Simulation summary

Compound & Space group & System & Theory & Remark & Work function [eV] \\
\hline
Ag2Pd7(11-20) slab & P-31m, #162 & 9.6 Å thick film & DFT (PBEsol) & - & 5.0 \\
double perovskite OsFeCa2O6(010) slab & - & 8.3 Å thick film & DFT (PBEsol) & doubtful & 4.6 \\
V3W5 & P4/mmm & (110) surface, 6.5 Å film & r2SCAN+SOC & - & 4.9 \\
Zn2HfSc(110) slab & Fm-3m, #225 & 9.3 Å thick film & DFT (r2SCAN) & - & 4.1 \\
HgP2 & P63/mmc & (11-20) surface, 6.6 Å film & DFT (PBEsol) & - & 4.9 \\
GaAg2CaS4(100) slab & I-42m, #121 & 13.6 Å thick film & DFT (LDA) & - & 6.3 \\
Al2FeMn(100) slab & I-4m2, #119 & 5.4 Å thick film & DFT (PBEsol) & - & 4.4 \\
Zn4Ag(001) slab & Immm, #71 & 13.6 Å thick film & WC & - & 4.2 \\
AlTiZrSc(100) slab & P4/nmm, #129 & 6.2 Å thick film & MS1 & - & 3.5 \\
CoIr4(110) slab & I4/m, #87 & 12.6 Å thick film & SCAN+rVV10 & - & 5.3 \\
Zr2InAl & Pmmm & (110) surface, 7.5 Å film & hybrid DFT (HSE06) & - & 4.1 \\
CuMgP(10-10) slab & P6_3mc, #186 & 13.7 Å thick film & DFT (r2SCAN) & - & 4.5 \\
U2PN2(10-11) slab & P-3m1, #164 & 5.8 Å thick film & optPBE-vdW & - & 2.6 \\
CuUSb2(101) slab & P4/nmm, #129 & 3.9 Å thick film & DFT (PBEsol) & - & 4.4 \\
Sn3Ni3Au(010) slab & Cm, #8 & 8.0 Å thick film & hybrid DFT (HSE06) & - & 4.5 \\
Pt3Au & Pmmm & (110) surface, 4.6 Å film & AM05 & - & 5.6 \\
Al3TiZr2(10-10) slab & P6_3/mmc, #194 & 14.0 Å thick film & HSE03 & - & 3.9 \\
Pt3RuY4(110) slab & P4/mmm, #123 & 12.1 Å thick film & DFT (r2SCAN) & - & 3.4 \\
Hf5N4(001) slab & I4/m, #87 & 9.1 Å thick film & DFT (r2SCAN) & - & 2.8 \\
Ti3MoC4 & I4/mmm & (100) surface, 10.7 Å film & DFT (PBEsol) & - & 4.0 \\
CuRh3Ti2(10-10) slab & P-3m1, #164 & 3.7 Å thick film & SOGGA & - & 4.3 \\
niobium disulphide & R3m, #160 & two-dimensional (2D) nanosheet, 4 monolayers & HSE06+D3(BJ) & - & 5.4 \\
ordered Ca3Ga0.5Al0.5(100) slab & I4/mmm, #139 & 13.1 Å thick film & HISS & - & 3.0 \\
IrNb(101) slab & P4/mmm, #123 & 6.9 Å thick film & MS-B86bl & doubtful: the cells may differ in a second way, such as a distortion that only some of them made, so their differences needn't come from the stated change & 4.3 \\
HfYP2(11-20) slab & R-3m, #166 & 5.7 Å thick film & hybrid DFT (HSE06) & - & 3.8 \\
Al5NiPd4(110) slab & P4/mmm, #123 & 6.3 Å thick film & hybrid DFT (HSE06) & - & 4.8 \\
Ta2Fe3Ga & P63/mmc & (10-10) surface, 4.2 Å film & DFT (r2SCAN) & - & 4.2 \\
Ta2TiSi2(100) slab & P4/mbm, #127 & 13.2 Å thick film & optB88-vdW & - & 4.5 \\
Pd5V2(001) slab & C2/c, #15 & 7.0 Å thick film & DFT (r2SCAN) & doubtful & 4.4 \\
Y2Pd2Cu3 & C2/m & (100) surface, 4.4 Å film & DFT (LDA) & - & 3.1 \\
VRh2Ga & P4/mmm & (110) surface, 7.9 Å film & hybrid DFT (HSE06) & - & 4.7 \\
Ni2CoTe2(010) slab & Ibam, #72 & 15.5 Å thick film & hybrid DFT (HSE06) & - & 4.5 \\